Calculated properties

Crystal, Space group, Case, Theory, Result
ordered In0.5Ga0.5Bi, R3m, on the lattice of InGaSb2, GGA-PBEsol, "near-Fermi-level density of states (DOS, window half-width ≈ 0.2 eV) 0.087 states/eV per atom"
Co3Mn3Ge2, Amm2, -, vdW-DF-cx, "near-Fermi-level density of states (DOS, window half-width ≈ 0.2 eV) 1.142 states/eV per atom; spin polarization around the Fermi energy -9.00 %; max. atomic spin moment m_s 1.854 Bohr magnetons"
titanium aluminide, P-6m2, "+2% biaxial strain in the (0001) plane, other dimensions held", LAK, "near-Fermi-level density of states (DOS, window half-width ≈ 0.2 eV) 1.144 states/eV per atom; Fermi velocity averaged over the Fermi surface 3.182 10⁵ m/s; strain energy per atom 11.08 meV/atom; mean in-plane stress (negative in compression) 5.125 GPa"
PbMg, P4/mmm, +2.4% biaxial strain in the (001) plane, r2SCAN+D3(BJ), "near-Fermi-level density of states (DOS, window half-width ≈ 0.2 eV) 0.403 states/eV per atom; Fermi velocity averaged over the Fermi surface 13.22 10⁵ m/s; mean in-plane stress (negative in compression) 1.959 GPa"